Computed values

O3 on free-standing monolayer MoS2 with 1/16 of the top-layer S atoms removed, non-dissociative adsorption, θ = 0.72 nm⁻²; r²SCAN+rVV10 (remark: at best metastable, as a reacted form is lower in r2SCAN+rVV10); shortest O-Mo bond length between adsorbate and surface 2.07 Å; largest change in O-O bond length on adsorption 0.158 Å
SiMe3(OMe) adsorbed on bare β-Mo2N(001), non-dissociative adsorption, θ = 0.69 nm⁻²; rev-vdW-DF2 (remark: the surface is metastable, as it has a lower form); shortest O-Mo bond length between adsorbate and surface 2.30 Å
benzaldehyde adsorbed on bare Mo(110), non-dissociative adsorption, θ = 0.89 nm⁻²; rev-vdW-DF2; shortest O-Mo bond length between adsorbate and surface 1.99 Å
O2 adsorbed on the Si-terminated Mo3Si(110) surface; rev-vdW-DF2; minimum adsorbate–surface O–Mo distance 1.95 Å; minimum adsorbate–surface O–Si distance 1.72 Å; d_O–O of the adsorbed species 1.49 Å